Simulation summary

[TASK] O vacancy with 2 Y substituting for 2 adjacent Hf near the monoclinic HfO₂(001)/amorphous SiO₂ interface, 0.7 Å into the monoclinic HfO2 from interface 1 (remark: one site in one model; the same calculation in HSE06 missed its lab check): trap energy above the monoclinic HfO₂ valence band, 0/-1 transition = 5.43 eV, trap energy above the monoclinic HfO₂ valence band, -1/-2 transition = 5.03 eV